First-principles data

Compound; System; Functional; Shortest Ru_ads–Ru_surf distance [Å]; Shortest adsorbate-to-substrate F–Ru bond distance [Å]; Shortest adsorbate-to-substrate O–Ru bond distance [Å]; Longest Ru-F bond length in the adsorbate [Å]; Ru–O bond distance in the adsorbate [Å]
CH₃-precovered Ru(0001) (5.9 CH₃ per nm²) with adsorbed RuOF₄; simulation cell of 1.02 nm² in the surface plane; rev-vdW-DF2; 2.50; 2.13; 1.98; 2.08; 2.00